Computed values

HSE06 run on cubic CuV [Pm-3m] finished: ΔHf = 0.35 eV atom⁻¹
r²SCAN+rVV10 run on tetragonal Al5CoY [P4/mmm] finished: ΔHf = -0.46 eV atom⁻¹